Computed values

* amorphous InGaZnO$_{4}$ cooled from the melt at 3 K/ps, O atom (neighbours Ga at 1.84 Å (which has 4 O), Ga at 1.97 Å (5 O), In at 2.15 Å (6 O)), melt-quench model no. 8, without defects: r2SCAN ΔSCF (remark: not checked against measurements; a learned potential made the glass) XPS chemical shift ΔE$_{b}$ of the O 1s level relative to its mean in the defect-free film -0.46 eV
* a-In–Ga–Zn–O with cation ratio In:Ga:Zn = 2:1:3, O atom (neighbours Zn at 2.01 Å (which has 4 O), In at 2.19 Å (6 O), In at 2.21 Å (6 O), In at 2.23 Å (6 O)), melt-quench model no. 1, without defects: r2SCAN ΔSCF (remark: not checked against measurements; a learned potential made the glass) XPS chemical shift ΔE$_{b}$ of the O 1s level relative to its mean in the defect-free film -0.14 eV
* hydroxylated ($\bar{1}$11) face of monoclinic-phase ZrO$_{2}$ bearing 4.5 bridging OH groups per square nanometer, O atom (bonded to C, and to Zr of the surface) of intact adsorbed acetic acid, areal coverage of 0.75 per square nanometer: r2SCAN ΔSCF on r2SCAN+rVV10 geometries (remark: not checked against measurements; at best metastable, as a reacted form is lower; a bond of the surface opens) O 1s binding energy shift relative to O bonded to C in gas-phase AcOH -1.35 eV, initial-state contribution to the O 1s core-level shift relative to O bonded to C in gas-phase AcOH 0.36 eV, screening term in ΔE$_{B}$(O 1s) relative to C-bound O in AcOH(g) -1.71 eV
* alpha-Al$_{2}$O$_{3}$, Si-for-Al substitution adjacent to a Si-for-Al substitution (Si$_\text{Al}$–Si$_\text{Al}$), charge -2, atom: O with 1 Si at 1.64 Å and 2 Al at 1.84 to 1.85 Å, 1.6 Å from the defect: HSE06 ΔSCF on r2SCAN geometries (remark: such values missed their lab check) O 1s core-level shift relative to the perfect crystal -0.17 eV
* HfO$_{2}$-covered, indium-terminated InP(001), O atom (bonded to 2 Hf at 1.90 to 2.02 Å with an angle of 120°; 4.6 Å into the amorphous HfO2 from the interface) in a stack: HSE06 ΔSCF (remark: atoms' shifts narrowly missed their lab check; one small model of the interface) oxygen 1s binding energy minus its average over the interior of the amorphous HfO$_{2}$ layer -0.92 eV
* amorphous In-Zn oxide (In:Zn = 1:3), O atom (neighbours Zn at 1.95 Å (which has 4 O), Zn at 2.00 Å (4 O), Zn at 2.02 Å (4 O), Zn at 2.12 Å (3 O); 3.7 Å from the defect) at an O vacancy (charge 0; the missing O was bonded to 2 In and 2 Zn; nearest metals In at 1.4 Å, Zn at 2.1 Å, In at 2.7 Å, Zn at 3.2 Å and Zn at 3.3 Å): r2SCAN ΔSCF (remark: not checked against measurements; a learned potential made the glass; includes a lasting rearrangement of the glass) XPS chemical shift ΔE$_{b}$ of the O 1s level relative to its mean in the defect-free film 0.15 eV
* ordered Hf$_{0.5}$Zr$_{0.5}$O$_{2}$ (Pc), Pt-for-Hf substitution (Pt$_\text{Hf}$), polar orthorhombic phase, Hf and Zr in alternate (001) planes, charge 0, atom: O with 1 Hf at 2.01 Å and 2 Zr at 2.02 to 2.13 Å, 2.9 Å from the defect: r2SCAN ΔSCF (remark: such values missed their lab check) oxygen 1s core-electron binding energy minus its value at the same site in the defect-free lattice -0.59 eV, O 1s binding energy minus its site-averaged value in the defect-free lattice -0.37 eV, initial-state contribution to the O 1s core-level shift relative to the same site in the perfect crystal -0.59 eV, final-state contribution to the O 1s core-level shift relative to the same site in the perfect crystal 0.00 eV
* bare Si(100), with buckled dimers (p(2×2)), O atom (bonded to C and Si, and to Si of the surface) of intact adsorbed Si(OEt)4, coverage 0.85 per nm²: PBEsol ΔSCF on r2SCAN+rVV10 geometries (remark: not checked against measurements; at best metastable, as a reacted form is lower) O 1s core-level shift (CLS) referenced to O bonded to C and Si in gas-phase tetraethoxysilane 1.21 eV
* a-In–Ga–Zn–O with cation ratio In:Ga:Zn = 4:2:3, O atom (neighbours In at 2.08 Å (which has 5 O), In at 2.09 Å (5 O), In at 2.11 Å (4 O); 2.45 Å from the defect) at interstitial H (charge -1; as H on metal; nearest metals In at 1.8 Å, In at 2.2 Å, Zn at 2.4 Å, In at 2.5 Å and In at 3.1 Å): HSE06 ΔSCF on r2SCAN geometries (remark: not checked against measurements; a learned potential made the glass; usually not the lowest form at this charge; without the cell's charged background, about 0.2 eV higher per unit of positive charge) XPS chemical shift ΔE$_{b}$ of the O 1s level relative to its mean in the defect-free film -0.58 eV
* Hf0.5Zr0.5O2/SiO2 on Si(001), O atom (bonded to 1 Si at 1.60 Å and 2 Hf at 2.21 to 2.35 Å; 0.2 Å into the amorphous Hf0.5Zr0.5O2 from the SiO2/Hf0.5Zr0.5O2 interface nearest the channel's upper face) in a stack: r2SCAN ΔSCF on HSE06 geometries (remark: atoms' shifts narrowly missed their lab check; one small model of the interface; a final state kept from drawing electrons into an empty level; includes this model's interface dipole) O 1s core-level shift (CLS) from the average BE inside the amorphous SiO$_{2}$ covering the channel's upper face -0.94 eV
* all-amorphous SiO$_{2}$-on-InGaZnO$_{4}$ stack, O atom (bonded to 1 Si at 1.67 Å and 2 In at 2.09 to 2.24 Å; 2.7 Å from the defect's centre; 0.3 Å into the amorphous SiO2 from the interface) at an O vacancy with added 2 F (charge 0; 1.3 Å into the amorphous InGaZnO4 from the interface) in a stack: HSE06 ΔSCF (remark: atoms' shifts narrowly missed their lab check; one small model of the interface) O 1s chemical shift relative to the same atom in the absence of the defect 0.41 eV
* cation-terminated In$_{0.5}$Ga$_{0.5}$As(001) capped with Al$_{2}$O$_{3}$, O atom (bonded to 1 Al at 1.77 Å and 1 Ga at 1.80 Å with an angle of 116°; 1.8 Å from the defect's centre; 0.1 Å into the amorphous Al2O3 from the interface) at a Ga dangling bond (backed by two As and one O) (charge +1; 0.9 Å into the In0.5Ga0.5As from the interface) in a stack: r2SCAN ΔSCF on HSE06 geometries (remark: atoms' shifts narrowly missed their lab check; one small model of the interface; the alloy is an ordered stand-in) O 1s chemical shift relative to the same atom in the absence of the defect 0.73 eV
* a-In–Ga–Zn–O with cation ratio In:Ga:Zn = 5:1:6, O atom (neighbours Ga at 1.89 Å (which has 4 O), Zn at 1.90 Å (4 O), In at 2.17 Å (4 O), In at 2.36 Å (6 O); 2.44 Å from the defect) at interstitial H (charge -1; as H on metal; nearest metals Zn at 1.9 Å, In at 2.0 Å, In at 2.2 Å, Zn at 3.2 Å and Ga at 3.3 Å): HSE06 ΔSCF on r2SCAN geometries (remark: not checked against measurements; a learned potential made the glass; usually not the lowest form at this charge; without the cell's charged background, about 0.2 eV higher per unit of positive charge) XPS chemical shift ΔE$_{b}$ of the O 1s level relative to its mean in the defect-free film 0.68 eV
* bare Mo(110), O atom (bonded to C and Si, and to 2 Mo of the surface) of intact adsorbed Si(OEt)4, coverage 0.89 per nm²: PBEsol ΔSCF on r2SCAN+rVV10 geometries (remark: not checked against measurements; partly dissociated, with a bond stretched by over 18%) core-level O 1s binding-energy shift (relative to O bonded to C and Si in gaseous Si(OEt)4, after adding the adsorbate-free surface's work function) -0.77 eV
* a-In-Ga-O (cation ratio In:Ga = 3:1), O atom (neighbours Ga at 1.80 Å (which has 4 O), Ga at 1.90 Å (5 O), In at 2.04 Å (5 O); 3.96 Å from the defect) at interstitial H (charge -1; as H on metal; nearest metals Ga at 1.7 Å, In at 1.7 Å, Ga at 2.6 Å, In at 2.9 Å and In at 3.4 Å): LAK ΔSCF on r2SCAN geometries (remark: not checked against measurements; a learned potential made the glass; usually not the lowest form at this charge; includes a lasting rearrangement of the glass; without the cell's charged background, about 0.2 eV higher per unit of positive charge) XPS chemical shift ΔE$_{b}$ of the O 1s level relative to its mean in the defect-free film 0.02 eV
* monoclinic HfO2 (P21/c), P on Hf's site, charge -1, atom: O with 1 P at 1.65 Å and 2 Hf at 2.12 to 2.24 Å, 1.6 Å from the defect: PBEsol ΔSCF on r2SCAN geometries (remark: such values missed their lab check) oxygen 1s core-electron binding energy minus its value at the same site in the defect-free lattice 0.84 eV, O 1s binding energy minus its site-averaged value in the defect-free lattice 0.60 eV